Mg3MnNi2 [Fd-3m]; r²SCAN; Mn-3d N(EF) per eV per Mn atom: 0.47; Ni-3d N(EF) per eV per Ni atom: 0.62
tetragonal CaLa4Pt4 [I4/m, #87]; r²SCAN; Ca-3d N(EF) per eV per Ca atom: 0.40; La-5d N(EF) per eV per La atom: 0.80; La-4f N(EF) per eV per La atom: 0.10; Pt-5d N(EF) per eV per Pt atom: 0.068
orthorhombic Sr2Rh3Ir2B4 [Fmmm, #69]; r²SCAN; Sr-4d N(EF) per eV per Sr atom: 0.17; Rh-4d N(EF) per eV per Rh atom: 0.39; Ir-5d N(EF) per eV per Ir atom: 0.29; B-2p N(EF) per eV per B atom: 0.30
orthorhombic MgCoAl3 [Pnma, #62]; r²SCAN; Co-3d N(EF) per eV per Co atom: 1.07; Al-3p N(EF) per eV per Al atom: 0.45
monoclinic BaAu3Bi [C2/m, #12]; r2SCAN+rVV10; Ba-5d N(EF) per eV per Ba atom: 0.29; Au-5d N(EF) per eV per Au atom: 0.063; Bi-6s N(EF) per eV per Bi atom: 0.033; Bi-6p N(EF) per eV per Bi atom: 0.51
orthorhombic MnCoAlSi [Pmmm, #47]; r²SCAN; Mn-3d N(EF) per eV per Mn atom: 0.85; Co-3d N(EF) per eV per Co atom: 0.21; Al-3p N(EF) per eV per Al atom: 0.079; Si-3p N(EF) per eV per Si atom: 0.087
monoclinic BaMgAl [C2/m, #12]; r²SCAN; Ba-5d N(EF) per eV per Ba atom: 0.86; Al-3p N(EF) per eV per Al atom: 0.65
orthorhombic LaSc4Si4 [P2_12_12_1, #19]; r²SCAN; La-5d N(EF) per eV per La atom: 0.89; La-4f N(EF) per eV per La atom: 0.079; Sc-3d N(EF) per eV per Sc atom: 1.07; Si-3p N(EF) per eV per Si atom: 0.16
monoclinic HfZrTiNi4As4 [Pm, #6]; r²SCAN; Hf-5d N(EF) per eV per Hf atom: 0.20; Zr-4d N(EF) per eV per Zr atom: 0.23; Ti-3d N(EF) per eV per Ti atom: 0.39; Ni-3d N(EF) per eV per Ni atom: 0.16; As-4s N(EF) per eV per As atom: 0.005; As-4p N(EF) per eV per As atom: 0.063
cubic Y12Pd6Al [Im-3, #204]; r²SCAN; Y-4d N(EF) per eV per Y atom: 0.94; Pd-4d N(EF) per eV per Pd atom: 0.066; Al-3p N(EF) per eV per Al atom: 0.22
orthorhombic TaPd2Au [Pmmm, #47]; r²SCAN; Ta-5d N(EF) per eV per Ta atom: 1.12; Pd-4d N(EF) per eV per Pd atom: 0.23; Au-5d N(EF) per eV per Au atom: 0.099
cubic MnRhPtZn [F-43m, #216]; r²SCAN; Mn-3d N(EF) per eV per Mn atom: 0.21; Rh-4d N(EF) per eV per Rh atom: 0.67; Pt-5d N(EF) per eV per Pt atom: 0.31; Zn-3d N(EF) per eV per Zn atom: 0.008
monoclinic BiRh2Se2 [P2_1/m, #11]; r²SCAN; Bi-6s N(EF) per eV per Bi atom: 0.056; Bi-6p N(EF) per eV per Bi atom: 0.30; Rh-4d N(EF) per eV per Rh atom: 0.60; Se-4p N(EF) per eV per Se atom: 0.42
tetragonal Ti4Co5Zn [P4/mmm, #123]; r²SCAN; Ti-3d N(EF) per eV per Ti atom: 0.64; Co-3d N(EF) per eV per Co atom: 0.25; Zn-3d N(EF) per eV per Zn atom: 0.015
Fe7Rh [Im-3m]; r²SCAN; Fe-3d N(EF) per eV per Fe atom: 0.73; Rh-4d N(EF) per eV per Rh atom: 0.25
orthorhombic Mg2Ag5Ga4 [Immm, #71]; r²SCAN; Ag-4d N(EF) per eV per Ag atom: 0.048; Ga-4s N(EF) per eV per Ga atom: 0.10; Ga-4p N(EF) per eV per Ga atom: 0.34
C15 LaRh2; r²SCAN; La-5d N(EF) per eV per La atom: 0.21; La-4f N(EF) per eV per La atom: 0.033; Rh-4d N(EF) per eV per Rh atom: 0.44
orthorhombic Mg8Pt2Si [Immm, #71]; r²SCAN; Pt-5d N(EF) per eV per Pt atom: 0.13; Si-3p N(EF) per eV per Si atom: 0.46
LaMg3Rh4 [P4/mmm]; r²SCAN; La-5d N(EF) per eV per La atom: 0.47; La-4f N(EF) per eV per La atom: 0.030; Rh-4d N(EF) per eV per Rh atom: 0.65
monoclinic Y2Cu2P3 [C2/m, #12]; r²SCAN; Y-4d N(EF) per eV per Y atom: 0.067; Cu-3d N(EF) per eV per Cu atom: 0.021; P-3p N(EF) per eV per P atom: 0.039
orthorhombic Zr4Co3Ni [Pmm2, #25]; r²SCAN; Zr-4d N(EF) per eV per Zr atom: 0.82; Co-3d N(EF) per eV per Co atom: 0.47; Ni-3d N(EF) per eV per Ni atom: 0.31
cubic NbCo4In [F-43m, #216]; r²SCAN; Nb-4d N(EF) per eV per Nb atom: 0.36; Co-3d N(EF) per eV per Co atom: 1.27; In-5s N(EF) per eV per In atom: 0.011; In-5p N(EF) per eV per In atom: 0.091
hexagonal distrontium germanide [P6_3/mmc, #194]; r²SCAN; Sr-4d N(EF) per eV per Sr atom: 0.046; Ge-4s N(EF) per eV per Ge atom: 0.002; Ge-4p N(EF) per eV per Ge atom: 0.017
tetragonal VPd6Cd [P4/mmm, #123]; r²SCAN; V-3d N(EF) per eV per V atom: 0.86; Pd-4d N(EF) per eV per Pd atom: 0.58; Cd-4d N(EF) per eV per Cd atom: 0.009